DFT results

At the DFT-r2SCAN level, KSmP2S6 (P21) shows a hole mass (at 3° from [10−1]) of 1.2 m_e, a hole mass (along b) of 4.7 m_e and a hole mass (at 21° from [101]) of 8.1 m_e. At the r²SCAN+rVV10 level, antimony trisulfide (Sb2S3) (P21/m) shows a hole mass (along b) of 0.17 m_e, a hole mass (at 13° from a) of 0.77 m_e and a hole mass (at 13° from the normal to the ab plane) of 3.2 m_e. According to DFT-r2SCAN, thallium uranate (Tl2UO4) (I4/mmm) has a hole mass (in the ab plane) of 1.5 m_e and a hole mass (along c) of 0.30 m_e. According to r²SCAN+rVV10, Pu2Cl5 (C2/c) has a hole mass (at 10° from [10−1]) of 28 m_e and a hole mass (at 28° from [101]) of 39 m_e.